According to r²SCAN molecular dynamics, one impact of a neutral 25 eV Ar atom on α-cristobalite SiO2(101) at a coverage of 4.9 F/nm² (incident along the normal, on a line that passes 0.67 Å from F 0.9 Å above the top and 1.21 Å from Si 0.6 Å below the top, slab at 0 K, depths below the host's highest atom, negative above it) (remark: one trajectory, not a mean) has an E_kin of the projectile at 54.7 fs of 3.87 eV, an E_kin of the projectile at 102.6 fs of 1.62 eV, an E_kin of the projectile at 122.7 fs of 2.25 eV, an E_kin of the projectile at 141.4 fs of 2.69 eV and an E_kin of the projectile at 177.4 fs of 2.78 eV.